{"compound": "aqueous conversion of [Zr(H3SiO4)2(OH)2(H2O)3] (pentagonal bipyramidal, singlet, ligand bound by 2 O, protonated at O ×6) to [Zr(H3SiO4)2(OH)2(H2O)2] (octahedral, singlet, ligand bound by 2 O, protonated at O ×6)", "system": "balanced by liquid water; ligand, in any protonation state: silicate", "method": "r2SCAN-D4/SMD//B3LYP-D4 with no outer waters", "remark": "not checked against measurements", "ΔG°(25 °C) [kJ mol⁻¹]": -17.4}
{"compound": "the aqueous conversion of [CuF(OH)(H2O)3] (square pyramidal, doublet) to [CuF(OH)(H2O)2] (square planar, doublet)", "system": "balanced by liquid water", "method": "r2SCAN-D4/SMD//B3LYP-D4 with no outer waters", "remark": "not checked against measurements", "ΔG°(25 °C) [kJ mol⁻¹]": 0.2}
{"compound": "the aqueous conversion of [AsCl2(OH)2]⁻ (seesaw, singlet) to [AsOCl2]⁻ (trigonal pyramidal, singlet)", "system": "balanced by liquid water", "method": "r2SCAN-D4/SMD//B3LYP-D4 with no outer waters", "remark": "not checked against measurements", "ΔG°(25 °C) [kJ mol⁻¹]": 14.0}
{"compound": "the aqueous conversion of [NbO(C2O4)(OH)2(H2O)]⁻ (distorted octahedral, singlet, ligand bound by 2 carboxyl O) to [NbO(C2O4)(OH)2]⁻ (square pyramidal, singlet, ligand bound by 2 carboxyl O)", "system": "balanced by liquid water; ligand, in any protonation state: oxalate", "method": "r2SCAN-D4/SMD//B3LYP-D4 with no outer waters", "remark": "not checked against measurements", "ΔG°(25 °C) [kJ mol⁻¹]": 8.2}
{"compound": "aqueous conversion of [Zr(C2H2O3)(OH)2(H2O)3] (distorted pentagonal bipyramidal, singlet, ligand bound by 1 alcohol O and 1 carboxyl O) to [Zr(C2H2O3)(OH)2(H2O)2] (octahedral, singlet, ligand bound by 1 alcohol O and 1 carboxyl O)", "system": "balanced by liquid water; ligand, in any protonation state: glycolate", "method": "PBE0-D3(BJ)/SMD//B3LYP-D4 with no outer waters", "remark": "not checked against measurements", "ΔG°(25 °C) [kJ mol⁻¹]": -15.7}
{"compound": "aqueous conversion of [Y(NO3)(H2O)7]²⁺ (dodecahedral, singlet, ligand bound by 1 O) to [Y(NO3)(H2O)6]²⁺ (dodecahedral, singlet, ligand bound by 2 O)", "system": "balanced by liquid water; ligand, in any protonation state: nitrate", "method": "ωB97M-V/SMD//B3LYP-D4 with 12 explicit outer waters and a learned potential's vibrations", "remark": "not checked against measurements; unsure by about 10 kJ/mol", "ΔG°(25 °C) [kJ mol⁻¹]": 20.0}
{"compound": "aqueous conversion of [TiO(OH)4]²⁻ (distorted square pyramidal, singlet) to [Ti(OH)6]²⁻ (octahedral, singlet)", "system": "balanced by liquid water", "method": "ωB97M-V/SMD//B3LYP-D4 with no outer waters", "remark": "not checked against measurements", "ΔG°(25 °C) [kJ mol⁻¹]": 21.9}
{"compound": "aqueous conversion of [Ni(OH)(H2O)5]²⁺ (octahedral, quartet) to [Ni(OH)(H2O)5]²⁺ (octahedral, doublet)", "method": "ωB97M-V/SMD//B3LYP-D4 with no outer waters", "remark": "not checked against measurements; a ligand is largely a radical, so the oxidation state is only formal", "ΔG°(25 °C) [kJ mol⁻¹]": 18.7}
{"compound": "aqueous conversion of [SnF2(H2O)] (distorted trigonal pyramidal, singlet) to [SnF2(H2O)2] (seesaw, singlet)", "system": "balanced by liquid water", "method": "ωB97M-V/SMD//B3LYP-D4 with no outer waters", "remark": "not checked against measurements", "ΔG°(25 °C) [kJ mol⁻¹]": 3.4}
{"compound": "aqueous conversion of [In(NO3)(OH)(H2O)4]⁺ (octahedral, singlet, ligand bound by 1 O) to [In(NO3)(OH)(H2O)3]⁺ (octahedral, singlet, ligand bound by 2 O)", "system": "balanced by liquid water; ligand, in any protonation state: nitrate", "method": "r2SCAN-D4/SMD//B3LYP-D4 with no outer waters", "remark": "not checked against measurements", "ΔG°(25 °C) [kJ mol⁻¹]": 9.2}
{"compound": "aqueous conversion of [Ru(C2H7NO)2(H2O)2]³⁺ (octahedral, doublet, ligand bound by 2 alcohol OH and 2 amine N, protonated at coordinated alcohol O ×2) to [Ru(C2H6NO)(C2H8NO)(H2O)3]³⁺ (octahedral, doublet, ligand bound by 1 alcohol O, 1 alcohol OH and 1 amine N, protonated at amine N and coordinated alcohol O)", "system": "balanced by liquid water; ligand, in any protonation state: ethanolamine", "method": "PBE0-D3(BJ)/SMD//B3LYP-D4 with no outer waters", "remark": "not checked against measurements", "ΔG°(25 °C) [kJ mol⁻¹]": 10.5}
{"compound": "aqueous conversion of [TiO(NH3)(H2O)4]²⁺ (octahedral, singlet) to [TiO(NH3)(H2O)5]²⁺ (pentagonal bipyramidal, singlet)", "system": "balanced by liquid water", "method": "ωB97M-V/SMD//B3LYP-D4 with no outer waters", "remark": "not checked against measurements", "ΔG°(25 °C) [kJ mol⁻¹]": 30.2}
{"compound": "aqueous conversion of [Mn(H2O)6]²⁺ (octahedral, sextet) to [Mn(H2O)5]²⁺ (trigonal bipyramidal, sextet)", "system": "balanced by liquid water", "method": "ωB97M-V/SMD//B3LYP-D4 with no outer waters", "remark": "not checked against measurements", "ΔG°(25 °C) [kJ mol⁻¹]": 18.7}
{"compound": "aqueous conversion of [RuO2F2(H2O)] (trigonal bipyramidal, triplet) to [RuOF2(OH)2] (trigonal bipyramidal, singlet)", "system": "balanced by liquid water", "method": "r2SCAN-D4/SMD//B3LYP-D4 with no outer waters", "remark": "not checked against measurements", "ΔG°(25 °C) [kJ mol⁻¹]": 12.5}
{"compound": "the aqueous conversion of [Sn(NH3)(OH)(H2O)3]⁺ (roughly square pyramidal, singlet) to [Sn(NH3)(OH)(H2O)]⁺ (trigonal pyramidal, singlet)", "system": "balanced by liquid water", "method": "ωB97M-V/SMD//B3LYP-D4 with no outer waters", "remark": "not checked against measurements", "ΔG°(25 °C) [kJ mol⁻¹]": -11.2}
{"compound": "the aqueous conversion of [Co(C3H6NO3)(H2O)4]⁺ (octahedral, quartet, ligand bound by 1 amine N and 1 carboxyl O, protonated at alcohol O) to [Co(C3H6NO3)(H2O)3]⁺ (octahedral, quartet, ligand bound by 1 alcohol OH, 1 amine N and 1 carboxyl O, protonated at coordinated alcohol O)", "system": "balanced by liquid water; ligand, in any protonation state: L-serinate", "method": "r2SCAN-D4/SMD//B3LYP-D4 with no outer waters", "remark": "not checked against measurements", "ΔG°(25 °C) [kJ mol⁻¹]": 0.7}